Simulation summary

K3Ti2TaO8 in P-3m1 | DFT (r2SCAN) | distance to the next valence band 0.08 eV
CsKMg2As2 in P4mm | r2SCAN+rVV10 | distance to the next valence band 0.00 eV
NdPmBr3 in No. 12 | r2SCAN+rVV10 | distance to the next valence band 0.24 eV
BaIn2ThTe4 in P2/m | r2SCAN+rVV10 | distance to the next valence band 1.05 eV
Ca2AlTaO6 in C2/m | DFT (r2SCAN) | distance to the next valence band 0.21 eV
SrYAuTe3 in No. 11 | r2SCAN+rVV10 | distance to the next valence band 0.28 eV
GaTiVO6 in No. 102 | DFT (r2SCAN) | distance to the next valence band 0.27 eV
Cs2TlRhBr6 in Fm-3m | r2SCAN+rVV10 | distance to the next valence band 0.00 eV
γ-CaP2O6 | DFT (r2SCAN) | distance to the next valence band 0.00 eV
Tl2IBr in P4/mmm | r2SCAN+rVV10 | distance to the next valence band 0.15 eV
K3Mg(CO3)(PO4) in No. 59 | DFT (r2SCAN) | distance to the next valence band 0.00 eV
Na3LiCe2S6 in No. 12 | DFT (r2SCAN) | distance to the next valence band 0.00 eV
Li3Tb3ZrS8 in No. 166 | DFT (r2SCAN) | distance to the next valence band 0.05 eV
Mg2FeH6 in Fm-3m | DFT (r2SCAN) | distance to the next valence band 0.00 eV
CsSmMo2O8 in P-3m1 | DFT (r2SCAN) | distance to the next valence band 0.00 eV
C15H11NO2 in No. 4 | r2SCAN+rVV10 | distance to the next valence band 0.00 eV
MgThSe3 in Cmcm | DFT (r2SCAN) | distance to the next valence band 0.53 eV
Ca4CeN4 in C2/m | DFT (r2SCAN) | distance to the next valence band 0.09 eV
Pb5Ge3O11 in No. 143 | DFT (r2SCAN) | distance to the next valence band 0.50 eV
AcInO3 in Pnma | DFT (r2SCAN) | distance to the next valence band 0.00 eV
C21H21OP in R3 | r2SCAN+rVV10 | distance to the next valence band 0.00 eV
AgNbWO6 in No. 163 | DFT (r2SCAN) | distance to the next valence band 0.14 eV
Cs6H3ClF2 in No. 12 | r2SCAN+rVV10 | distance to the next valence band 0.00 eV
CaMg2SnCl8 in No. 10 | r2SCAN+rVV10 | distance to the next valence band 1.46 eV
RbCeCuSe3 in No. 63 | r2SCAN+rVV10 | distance to the next valence band 0.00 eV
ScVO4 in No. 14 | DFT (r2SCAN) | distance to the next valence band 0.08 eV
FrTmO2 in No. 194 | DFT (r2SCAN) | distance to the next valence band 0.22 eV
CdVSbO6 in No. 163 | DFT (r2SCAN) | distance to the next valence band 0.10 eV
SrHoAgTe3 in No. 11 | r2SCAN+rVV10 | distance to the next valence band 0.11 eV
LiBa2Si3 in No. 70 | DFT (r2SCAN) | distance to the next valence band 0.29 eV
K2MgBe2Se4 in C2/m | DFT (r2SCAN) | distance to the next valence band 0.07 eV
BaCu2GeS4 in No. 152 | DFT (r2SCAN) | distance to the next valence band 0.00 eV